HSE06 run on Cu5Ta in P-62m (remark: doubtful: it includes the strain energy of another functional's geometry) finished: formation enthalpy = 0.15 eV/atom
r²SCAN run on CuAuCs2Te2 in C2/m finished: formation enthalpy = -0.79 eV/atom
SOGGA run on CrAl2 in Pnma, spins ferromagnetic finished: formation enthalpy = -0.07 eV/atom
LAK run on CaSrSb in I4/mmm (remark: doubtful: it includes the strain energy of another functional's geometry) finished: formation enthalpy = -0.98 eV/atom